## Y3PdAg2 in P-3m1, at the lattice parameters of Y3PdZn2
HSE12s results
remark: without LO-TO splitting
highest Γ-point phonon frequency: 161 cm-1

## PtGeS in Pca21
PET-MAD-S 1.6 (machine-learned potential) results
average lattice thermal conductivity at 300 K: 23.80 W m⁻¹ K⁻¹
average κL at 300 K (isotopically pure): 24.63 W m⁻¹ K⁻¹

## ordered Ta0.5Nb0.5P in Pmm2
PBEsol results
ΔEf: -1.07 eV/atom

## Ta2AlC in R3m
PBEsol results
average volume per atom: 14.1 Å³/atom

## La2B in R-3m
PBEsol results
ΔEf: 0.17 eV/atom

## Y2PtNi in P4/mmm
PBEsol results
bulk modulus B: 106 GPa

## CsAgAlF6 in C2
PBEsol results
average DOS within approximately ±0.2 eV of the Fermi level: 0.670 states/eV per atom

## TiPt6Pd in P4/mmm, P = 5 GPa
HSE06 results
average volume per atom: 14.7 Å³/atom

## In3Ga4As7 in R3m
PET-OMat-S+D3(BJ) (machine-learned potential) results
ΔEf: -0.21 eV/atom

## ordered Zr1.5Hf0.5N in Amm2
PET-MAD-S 1.6 (machine-learned potential) results
ΔEf: -1.41 eV/atom

## CsPdO6Br in P312
PBEsol+DMFT results
largest long-lived d-shell local moment in the paramagnetic state: 0.000 μ_B
maximum short-time (τ = 0) d-shell moment: 1.123 μ_B

## Zn2Cd3SSe4 in Imm2, -0.75% biaxial strain in the (001) plane
HSE06 results
theoretical minimum vertical band gap: 1.826 eV
elastic strain energy: 0.539 meV atom⁻¹
average in-plane stress (tensile positive): -0.448 GPa

## half-Heusler ZrRuTe, +2.4% strain along the [111] axis, no transverse cell relaxation
HSE06 results
theoretical minimum vertical band gap: 1.658 eV
elastic strain energy: 8.444 meV atom⁻¹
σ (uniaxial, tension positive): 5.587 GPa

## B5P3AsSb in R3m
PBE0 results
average volume per atom: 13.2 Å³/atom

## Cs2MgTiTe4 in I-42m
DD-r2SCANH results
theoretical electronic band gap: 2.78 eV

## Ta5NbC3 in P3m1
PBEsol results
remark: without LO-TO splitting
highest Γ-point phonon frequency: 665 cm-1

## Sc2InYN4 in Cmmm
TPSS results
remark: doubtful: it includes the strain energy of another functional's geometry
ΔEf: -1.35 eV/atom

## Hf2Ta2CN3 in P3m1
optB88-vdW results
ΔEf: -1.38 eV/atom

## K4CdBi2 in R-3m
PBEsol+D3 results
ΔEf: -0.31 eV/atom

## KY2F7 in Cmmm
PBEsol results
remark: without LO-TO splitting
highest Γ-point phonon frequency: 508 cm-1

## ScHfTaO6 in P4_2nm, [100] axis strained uniaxially by +3%
BEEF-vdW results
theoretical minimum vertical band gap: 3.604 eV

## TiNiPd2 in P4/mmm
r2SCAN+rVV10 results
average DOS within approximately ±0.4 eV of the Fermi level: 0.742 states/eV per atom
enthalpy of mixing ΔH_mix from the Pm-3m end members TiNi3 and TiPd3: 40.09 meV atom⁻¹

## Cd3Al2Te6 in R3
r2SCAN results
electron effective mass m*: 0.17 m₀

## YAuNiGe2 in I-4m2
PET-OMat-S (machine-learned potential) results
remark: without LO-TO splitting
highest Γ-point phonon frequency: 262 cm-1

## BaCu2AsP in I4mm
rSCAN results
average DOS within approximately ±0.2 eV of the Fermi level: 0.491 states/eV per atom

## BaSrSn2N4 in I-4, [110] axis strained uniaxially by +1%
DSH+SOC results
theoretical minimum vertical band gap: 2.676 eV

## LiMn3S4F2 in P-3m1
MS-B86bl results
magnetic moment per atom: 1.20 μ_B/atom

## Ba2Zn2O2SeTe in P3m1
PET-OMat-S (machine-learned potential) results
G_Hill: 20.43 GPa
Hill-averaged Young's modulus: 53.03 GPa
C11: 79.41 GPa
C12: 38.13 GPa
C13: 25.21 GPa
C33: 63.37 GPa

## MgZnSSe in Cc
DD-PBE0 results
theoretical electronic band gap: 3.74 eV

## K4HClBr2 in P2/m, +0.75% equibiaxial strain in (001)
r2SCAN results
elastic strain energy: 0.275 meV atom⁻¹
average in-plane stress (tensile positive): 0.182 GPa

## CdSnTeO6 in P312
LAK results
direction-averaged hole mass mh (harmonic mean): 4.164 m₀

## Ga3BP4 in Amm2
GFN1-xTB (tight binding) results
average volume per atom: 19.9 Å³/atom